Simulation summary

| compound | symmetry | case | method | remark | result |
|---|---|---|---|---|---|
| ZnTe | F-43m | Cl on Te's site next to a vacancy of Te | HSE06 | shallow levels aren't counted | maximum stable charge 3 e |
| double perovskite NiMnSc2O6 (001) surface | - | terminated by half a plane of Sc2O2, with O beneath | r2SCAN+U | - | outward relaxation of surface O atoms relative to the slab center 0.04 Å; outward relaxation of surface Sc atoms relative to the slab center -0.37 Å |
| beta-gallium oxide | - | Hf_Ga–N_O center | r2SCAN | - | (+3/+2) defect level above the top of the valence band 0.01 eV; (+2/+1) defect level above the top of the valence band 0.29 eV; (+1/0) defect level above the top of the valence band 0.95 eV |
| AlSiTe | R-3m | - | r2SCAN+rVV10 | - | single-layer electron affinity 3.36 eV; layer thickness d (between outermost atomic centres) 8.18 Å; layer strain upon isolation from the bulk 0.0 %; interlayer spacing in the crystal 11.78 Å; min. interlayer contact length 4.27 Å |
| cubic diamond (carbon) | - | Pd_C center | r2SCAN with HSE06 band edges | - | ZPL of the conduction-band-to-defect transition (initial charge state +1) 2.83 eV; reorganisation energy λ for electron capture by a centre of charge +1 0.32 eV; mean phonon energy ħω for electron capture at q = +1 91 meV; HR factor S, lower limit (e⁻ capture, charge state +1) 3.5; classical barrier for electron capture by multiphonon emission at a center of charge +1 5.00 eV; emission peak energy for radiative electron capture in charge state +1 2.51 eV |
| AuCl | I41/amd | S on Cl's site | r2SCAN+rVV10 with HSE06 band edges | - | acceptor ionization energy (0/−1) 1.07 eV; (0/−1) defect level below the bottom of the conduction band 1.08 eV |
| BiRhSe | P2_13 | V_Se center | r2SCAN with HSE06 band edges | further charges may be stable | (+2/0) defect level above the top of the valence band 0.23 eV; (+2/0) defect level below the bottom of the conduction band 0.47 eV |
| GaN (gallium nitride) | - | F_N–V_Ga center | HSE06 | - | association energy ((F_N–V_Ga)⁺² formed from F_N⁺² + V_Ga⁰, positive means attraction) 1.86 eV; association energy ((F_N–V_Ga)⁺¹ formed from F_N⁺² + V_Ga⁻¹, positive means attraction) 2.80 eV; association energy ((F_N–V_Ga)⁰ formed from F_N⁺² + V_Ga⁻², positive means attraction) 3.54 eV; association energy ((F_N–V_Ga)⁻¹ formed from F_N⁺² + V_Ga⁻³, positive means attraction) 4.23 eV |
| Ca3Ir4Ge4 (110) surface | I-43m | terminated by half a plane of Ca, with Ge beneath | r2SCAN | - | mean of the two principal surface stresses (tension positive) 1.0 N/m |
| FeSi4P4 | P1 | O_P center, at (0.76, 0.64, 0.56) on Wyckoff site 1a, growth optimized to form this defect | r2SCAN with HSE06 band edges | - | formation energy E_f of the defect with charge +1 for a Fermi level at the top of the valence band 1.45 eV; formation energy E_f of the defect with charge 0 for a Fermi level at the top of the valence band 2.84 eV; formation energy E_f of the defect with charge -1 for a Fermi level at the top of the valence band 4.36 eV |
| 3R-MoSeS | R3m | Se on Mo's site | DD-RSH-CAM | - | acceptor ionization energy (0/−1) 0.53 eV; (0/−1) defect level below the bottom of the conduction band 0.81 eV; (−1/−2) defect level above the top of the valence band 1.24 eV; (−1/−2) defect level below the bottom of the conduction band 0.11 eV |
| ZrVGe | I4/mmm | (103) surface, ending in V over Ge and, on the other side, ending in Ge over Zr | r2SCAN | - | avg. surface energy γ_s 2.37 J/m²; azimuthally averaged mean surface stress (tensile > 0) 1.7 N/m |